Calculated properties

[B3LYP] Ga31O48B (R3, #146): volume = 9.9 Å³ per atom